monoclinic ordered Ge0.5Si0.5O2 [No. 14], (001)-oriented surface, 9.4-Å-thick slab by GGA-PBE → VBM depth below vacuum 7.14 eV